DFT results

the reaction AlCpI2* → AlI2* + (Cp)* on Al-terminated γ-TiAl(110) / RPBE//rev-vdW-DF2 (remark: no saddle was found on the path) / barrier along the proposed path, relative to the adsorbed reactant: 0.39 eV / peak energy of the proposed reaction pathway with respect to the gaseous reactant: -0.18 eV
splitting of adsorbed MoOBr3 into adsorbed MoOBr2 and one bromine adatom on the silicon-terminated (10-11) plane of hexagonal MoSi2 / rev-vdW-DF2 (remark: this method missed its lab check; the surface itself rearranges; no saddle, as the path falls straight to the products; the top lies below the separated reactants or products) / barrier along the proposed path, relative to the adsorbed reactant: -0.07 eV
elementary step SiH2CH2CHCH2* → SiHCH2CHCH2* + H* on the Si-terminated (011) surface of MnP-type RhSi (axes b < a < c) / optB88-vdW//rev-vdW-DF2 (remark: the same calculation in rev-vdW-DF2 missed its lab check; no saddle was found on the path) / barrier along the proposed path, relative to the adsorbed reactant: 0.45 eV
the reaction RuH(PF3)4* → RuH(PF3)3* + PF3* on Ru/Si-terminated CsCl-type RuSi(110) / rev-vdW-DF2 (remark: this method missed its lab check; no saddle was found on the path) / barrier along the proposed path, relative to the adsorbed reactant: 0.21 eV